rock-salt cadmium sulphide, initial space group Pmmn by PBEsol+D3(BJ) -> total energy per atom referenced to the zinc-blende (B3) structure 14.74 meV atom⁻¹